Q: What does r²SCAN give for CaThO3 (Pnma)?
A: The calculated energy band gap is 4.8 eV.

Q: What does HSE06 give for Na2ThF6 (No. 189)?
A: The calculated energy band gap is 9.0 eV.

Task: estimate the HSE06 result for SrAgAs (No. 194).
Answer: calculated energy band gap 0.4 eV

Task: estimate the r²SCAN result for Sr3Tm2O6 (No. 146) (remark: 4f levels left out).
Answer: calculated energy band gap 4.0 eV

Task: estimate the GGA-PBE result for Co2VGa (Fm-3m).
Answer: calculated energy band gap 0.0 eV

Task: estimate the HSE06 result for Cs3LiSn4 (Cmcm).
Answer: calculated energy band gap 0.6 eV

Q: What does r2SCAN+rVV10 give for ordered K0.75Li2.25Bi (No. 221)?
A: The calculated energy band gap is 0.2 eV.

Q: What does r²SCAN give for YWN3 (No. 161)?
A: The calculated energy band gap is 1.9 eV.